Simulation summary

[HSE06 on r2SCAN geometries] amorphous InGaZnO4 generated with a cooling rate of 3 K/ps, Zn atom (bonded to 4 O; 3.70 Å from the defect) at an O vacancy (charge +2; the missing O was bonded to 1 In, 1 Ga and 2 Zn; nearest metals Zn at 2.2 Å, In at 2.5 Å, Ga at 2.7 Å, Zn at 3.0 Å and In at 3.5 Å) (remark: such values missed their lab check; a learned potential made the glass; includes a lasting rearrangement of the glass): ⁶⁷Zn NQCC (C_Q) = 27.8 MHz